crystal  space group  functional  remark  result
PbTiF6  Fm-3m  MVS  -  hole eff. mass (directional harmonic avg.) 0.724 mₑ
CsAuZnTe₂  #67  DFT (r2SCAN)  -  hole eff. mass (directional harmonic avg.) 0.568 mₑ
CaAg₂Te₂  #164  DFT (r2SCAN)  -  hole eff. mass (directional harmonic avg.) 0.290 mₑ
ordered Sc₀.₅In₀.₅N  #141  DFT-PBEsol  -  hole eff. mass (directional harmonic avg.) 0.561 mₑ; Hill shear modulus 114.4 GPa; modulus of elasticity (Hill average) 286.9 GPa; C11 309.9 GPa; C12 125.2 GPa
BeCdHg₂Te₄  #82  DFT (r2SCAN)  -  hole eff. mass (directional harmonic avg.) 0.161 mₑ; highest Γ-point phonon frequency of the simulation cell 411.9 1/cm; ΔE_mix vs. I-42m BeCd₃Te₄ and I-42m BeHg₃Te₄ 1.087 meV atom⁻¹
ordered Rb₀.₅Na₀.₅Mg₀.₂₅Zn₀.₇₅P  #42  DFT-PBEsol  -  hole eff. mass (directional harmonic avg.) 0.506 mₑ; Hill shear modulus 17.21 GPa; modulus of elasticity (Hill average) 42.83 GPa; highest Γ-point phonon frequency of the simulation cell 346.8 1/cm; Hill-averaged Poisson ratio 0.245; polycrystalline longitudinal sound velocity 3.861 km s⁻¹
Cs3RbPd2Te2Se2  P1  DFT-PBEsol  -  hole eff. mass (directional harmonic avg.) 1.055 mₑ; Hill shear modulus 7.99 GPa; modulus of elasticity (Hill average) 21.64 GPa; highest Γ-point phonon frequency of the simulation cell 219.1 1/cm; ΔE_mix vs. C2 Cs₃RbPd₂Te₄ and C2 Cs₃RbPd₂Se₄ 13.22 meV atom⁻¹; Hill-averaged Poisson ratio 0.354
ordered CsLiMg₀.₅Zn₀.₅S₂  #21  r²SCAN+D4  doubtful  hole eff. mass (directional harmonic avg.) 1.747 mₑ
Ca₃GaAsO₃  #194  M11-L  doubtful  hole eff. mass (directional harmonic avg.) 0.936 mₑ
CsGeSbBr₆  #149  DFT-PBEsol  doubtful  hole eff. mass (directional harmonic avg.) 4.955 mₑ
PtPbF₆  #148  AK13  -  hole eff. mass (directional harmonic avg.) 2.639 mₑ
BaCaLaNbO₆  #8  DFT (r2SCAN)  doubtful  hole eff. mass (directional harmonic avg.) 1.556 mₑ
K4Pd2S3O3  Cm  AM05  doubtful  hole eff. mass (directional harmonic avg.) 2.694 mₑ
CsMg₄P₃  #123  DFT-PBEsol  -  hole eff. mass (directional harmonic avg.) 1.246 mₑ; Hill shear modulus 20.95 GPa; modulus of elasticity (Hill average) 51.42 GPa; C11 88.80 GPa; C12 15.92 GPa
Ca₂Mg₂AsS₂Cl  #44  DFT-PBEsol  -  hole eff. mass (directional harmonic avg.) 0.529 mₑ
ordered K₀.₅Rb₀.₅AlO₂  #82  r²SCAN+D3(BJ)  -  hole eff. mass (directional harmonic avg.) 1.938 mₑ; highest Γ-point phonon frequency of the simulation cell 881.6 1/cm; ΔE_mix vs. I-42d RbAlO₂ and I-42d KAlO₂ 5.933 meV atom⁻¹
BaSrBiInS₅  #36  SG4  -  hole eff. mass (directional harmonic avg.) 0.758 mₑ; ΔE_mix vs. Cmc21 Ba₂BiInS₅ and Cmc21 Sr₂BiInS₅ 1.265 meV atom⁻¹
WMo₂STe₃Se₂  #8  r²SCAN+rVV10  -  hole eff. mass (directional harmonic avg.) 1.203 mₑ; highest Γ-point phonon frequency of the simulation cell 376.0 1/cm; ΔE_mix vs. Cm WMo₂SSe₅ and Cm WMo₂STe₅ 8.474 meV atom⁻¹
Li₃BiS₄  #121  DFT (LDA)  -  hole eff. mass (directional harmonic avg.) 0.589 mₑ
Ga2TeSe  R3m  mBEEF  -  hole eff. mass (directional harmonic avg.) 0.301 mₑ
ordered AlAs₀.₅Sb₀.₅  #115  DFT-PBEsol  -  hole eff. mass (directional harmonic avg.) 0.188 mₑ; Hill shear modulus 33.18 GPa; modulus of elasticity (Hill average) 84.39 GPa; C11 112.5 GPa; C12 26.22 GPa
YInBr₆  #5  SCAN+rVV10  doubtful  hole eff. mass (directional harmonic avg.) 1.516 mₑ
ordered GeS₀.₂Se₀.₄Te₀.₄  #8  DFT (LDA)  doubtful: it relaxed to a cell whose proportions differ from the given one's by over 8%  hole eff. mass (directional harmonic avg.) 0.077 mₑ
ordered In₀.₇₅Ga₀.₂₅Te₀.₅Se₀.₅  #8  r²SCAN+D3(BJ)  -  hole eff. mass (directional harmonic avg.) 0.267 mₑ
Fr₂AsOCl₄F  #107  r²SCAN+D3(BJ)  -  hole eff. mass (directional harmonic avg.) 6.311 mₑ
Sc₅AgSe₈  #216  DFT (LDA)  -  hole eff. mass (directional harmonic avg.) 0.598 mₑ
LiSrAs  #194  WC  -  hole eff. mass (directional harmonic avg.) 0.202 mₑ
Rb₃ClBr₂  #164  WC  -  hole eff. mass (directional harmonic avg.) 1.909 mₑ
ordered Ba₀.₅Ca₀.₅HOAt  #8  DFT-PBEsol  -  hole eff. mass (directional harmonic avg.) 0.835 mₑ; Hill shear modulus 6.08 GPa; modulus of elasticity (Hill average) 16.82 GPa; highest Γ-point phonon frequency of the simulation cell 3624 1/cm; ΔE_mix vs. C2/m CaHOAt and C2/m BaHOAt 13.29 meV atom⁻¹; Hill-averaged Poisson ratio 0.383
YAgSSe  #35  DFT (r2SCAN)  -  hole eff. mass (directional harmonic avg.) 0.601 mₑ
CuAgZnGeS₄  #82  PBEsol+D3(BJ)  -  hole eff. mass (directional harmonic avg.) 0.252 mₑ; highest Γ-point phonon frequency of the simulation cell 384.6 1/cm
BeCdGe₂As₄  #82  rMGGAC  -  hole eff. mass (directional harmonic avg.) 0.218 mₑ